Simulation summary

PbTe in P6₃/mmc, #194 (-1% uniaxial strain parallel to [0001]) was studied in WC, where its strain energy E_s equals 0.438 meV per atom and its uniaxial normal stress (compression negative) equals -0.406 GPa.
GaFeRuCr in F-43m, #216 (same cell size and shape as CrRuFeAl) was studied in PBEsol+DMFT, where its largest screened d-shell local moment in the paramagnetic phase equals 1.378 μ_B, its maximum instantaneous local moment of a d shell equals 2.350 μ_B and its mass enhancement factor equals 2.354.
AlSiSbN₄ in R3, #146 was studied in HSE06+BSE, where its lowest direct exciton binding energy equals 0.477 eV, its lowest optically allowed excitonic transition energy equals 2.841 eV and its 589 nm refractive index with excitonic contributions included equals 2.111.
Sn₄Ni₆Pd in P3m1, #156 was studied in r2SCAN-L, where its density of electronic states g(E) within roughly 0.4 eV on either side of the Fermi level equals 0.588 states/eV per atom.
Cu₃Mg₂Si in R-3m, #166 was studied in SCAN (remark: doubtful: it includes the strain energy of another functional's geometry), where its E_f equals -0.27 eV atom⁻¹.
CoRu in Pmma, #51 (same cell size and shape as RuIr) was studied in BEEF-vdW, where its density of electronic states g(E) within roughly 0.2 eV on either side of the Fermi level equals 1.482 states/eV per atom, its mean Fermi velocity ⟨v_F⟩ equals 2.535 10⁵ m/s, its spin polarization P close to the Fermi level equals -4.71 % and its largest on-site spin moment equals 1.550 μ_B.
Within PET-OMat-S (machine-learned potential), Al₃CoMn₂ in P4/mmm, #123 (+1.5% (001) biaxial strain) is found to have a strain energy E_s of 3.705 meV per atom and a ⟨σ_∥⟩ (tension positive) of 2.784 GPa.
GaIn₃Ge₄O₁₄ in R-3m, #166 was studied in HSE06 hybrid DFT, where its E_f equals -1.70 eV atom⁻¹.